First-principles data

Sb3PoBr7 (space group Cm, No. 8) was studied in r²SCAN+rVV10, where its Sb 5s orbital occupancy per atom equals 2.0, its barycentre of the filled part of the Sb 5s band referenced to the valence band edge E_v equals -8.10 eV, its Sb 5p orbital occupancy per atom equals 2.3, its Po 6p orbital occupancy per atom equals 4.0, its barycentre of the filled part of the Po 6p band referenced to the valence band edge E_v equals -1.94 eV and its Br 4p orbital occupancy per atom equals 5.3.

AgCuLa3 (space group Cmcm, No. 63) was studied in r2SCAN, where its La 5d orbital occupancy per atom equals 2.3, its barycentre of the filled part of the La 5d band referenced to the Fermi energy equals -1.41 eV, its La 4f orbital occupancy per atom equals 0.1, its barycentre of the filled part of the La 4f band referenced to the Fermi energy equals -1.11 eV, its Cu 3d orbital occupancy per atom equals 9.7 and its barycentre of the filled part of the Cu 3d band referenced to the Fermi energy equals -2.87 eV.

low-temperature phase MnBi (space group P63/mmc) was studied in r2SCAN, where its Mn 3d orbital occupancy per atom equals 5.5, its barycentre of the filled part of the Mn 3d band referenced to the Fermi energy equals -3.62 eV, its Bi 6s orbital occupancy per atom equals 1.9, its barycentre of the filled part of the Bi 6s band referenced to the Fermi energy equals -11.27 eV, its Bi 6p orbital occupancy per atom equals 3.8 and its barycentre of the filled part of the Bi 6p band referenced to the Fermi energy equals -2.95 eV.

Rh14CrMg (space group P4/mmm, No. 123) was studied in r2SCAN, where its Cr 3d orbital occupancy per atom equals 4.8, its barycentre of the filled part of the Cr 3d band referenced to the Fermi energy equals -2.20 eV, its Rh 4d orbital occupancy per atom equals 8.2 and its barycentre of the filled part of the Rh 4d band referenced to the Fermi energy equals -2.98 eV.

Within r2SCAN, Sn6Pd4La3 (space group Pnma, No. 62) is found to have a La 5d orbital occupancy per atom of 2.1, a barycentre of the filled part of the La 5d band referenced to the Fermi energy of -2.25 eV, a La 4f orbital occupancy per atom of 0.2, a barycentre of the filled part of the La 4f band referenced to the Fermi energy of -1.55 eV, a Pd 4d orbital occupancy per atom of 9.3 and a barycentre of the filled part of the Pd 4d band referenced to the Fermi energy of -3.47 eV.

Pt2PdCaO6 (space group Cmmm, No. 65) was studied in r2SCAN, where its Pd 4d orbital occupancy per atom equals 8.5, its barycentre of the filled part of the Pd 4d band referenced to the valence band edge E_v equals -2.56 eV, its Pt 5d orbital occupancy per atom equals 7.6, its barycentre of the filled part of the Pt 5d band referenced to the valence band edge E_v equals -4.22 eV, its O 2p orbital occupancy per atom equals 4.9 and its barycentre of the filled part of the O 2p band referenced to the valence band edge E_v equals -4.46 eV.

Within r2SCAN, TiVRhAl (space group F-43m) is found to have a Ti 3d orbital occupancy per atom of 2.9, a barycentre of the filled part of the Ti 3d band referenced to the valence band edge E_v of -2.29 eV, a V 3d orbital occupancy per atom of 3.9, a barycentre of the filled part of the V 3d band referenced to the valence band edge E_v of -1.83 eV, a Rh 4d orbital occupancy per atom of 8.3 and a barycentre of the filled part of the Rh 4d band referenced to the valence band edge E_v of -3.36 eV.

PbAuSm (space group P63/mmc, No. 194) was studied in r2SCAN, where its Pb 6p orbital occupancy per atom equals 3.1 and its barycentre of the filled part of the Pb 6p band referenced to the Fermi energy equals -2.64 eV.

Within r2SCAN, Ga3Co4Sc2 (space group Cmce, No. 64) is found to have a Sc 3d orbital occupancy per atom of 1.9, a barycentre of the filled part of the Sc 3d band referenced to the Fermi energy of -2.03 eV, a Co 3d orbital occupancy per atom of 7.9, a barycentre of the filled part of the Co 3d band referenced to the Fermi energy of -2.17 eV, a Ga 4s orbital occupancy per atom of 1.2 and a barycentre of the filled part of the Ga 4s band referenced to the Fermi energy of -7.19 eV.

Within r²SCAN+rVV10, AuSbI4 (space group C2/c, No. 15) is found to have an Au 5d orbital occupancy per atom of 9.7, a barycentre of the filled part of the Au 5d band referenced to the valence band edge E_v of -2.44 eV, a Sb 5s orbital occupancy per atom of 2.0, a barycentre of the filled part of the Sb 5s band referenced to the valence band edge E_v of -8.25 eV, a Sb 5p orbital occupancy per atom of 2.4 and an I 5p orbital occupancy per atom of 5.2.

ScLi2KCl6 (space group R3, No. 146) was studied in r2SCAN, where its K 3p orbital occupancy per atom equals 6.0, its barycentre of the filled part of the K 3p band referenced to the valence band edge E_v equals -10.92 eV, its Sc 3d orbital occupancy per atom equals 1.5, its Cl 3p orbital occupancy per atom equals 5.6 and its barycentre of the filled part of the Cl 3p band referenced to the valence band edge E_v equals -1.14 eV.

Al5Rh6Hf (space group Cmmm, No. 65) was studied in r2SCAN, where its Hf 5d orbital occupancy per atom equals 2.9, its barycentre of the filled part of the Hf 5d band referenced to the Fermi energy equals -4.03 eV, its Rh 4d orbital occupancy per atom equals 8.5, its barycentre of the filled part of the Rh 4d band referenced to the Fermi energy equals -3.50 eV, its Al 3p orbital occupancy per atom equals 2.1 and its barycentre of the filled part of the Al 3p band referenced to the Fermi energy equals -4.56 eV.

Within r2SCAN, RaCa6O17P4 (space group R-3m, No. 166) is found to have a P 3p orbital occupancy per atom of 1.0, a barycentre of the filled part of the P 3p band referenced to the valence band edge E_v of -5.57 eV, an O 2p orbital occupancy per atom of 5.2 and a barycentre of the filled part of the O 2p band referenced to the valence band edge E_v of -3.16 eV.

GaPd2Sc4 (space group R-3m, No. 166) was studied in r2SCAN, where its Ga 4p orbital occupancy per atom equals 2.8 and its barycentre of the filled part of the Ga 4p band referenced to the Fermi energy equals -2.42 eV.

Within r2SCAN, Sc3SiN (space group P4/mbm, No. 127) is found to have a Sc 3d orbital occupancy per atom of 1.8, a barycentre of the filled part of the Sc 3d band referenced to the Fermi energy of -2.52 eV, a Si 3p orbital occupancy per atom of 3.4, a barycentre of the filled part of the Si 3p band referenced to the Fermi energy of -2.81 eV, a N 2p orbital occupancy per atom of 4.2 and a barycentre of the filled part of the N 2p band referenced to the Fermi energy of -4.58 eV.

Within r2SCAN, Cu2CaO3 (space group Pmmn, No. 59) is found to have a Cu 3d orbital occupancy per atom of 9.3, a barycentre of the filled part of the Cu 3d band referenced to the valence band edge E_v of -2.55 eV, an O 2p orbital occupancy per atom of 5.2 and a barycentre of the filled part of the O 2p band referenced to the valence band edge E_v of -3.45 eV.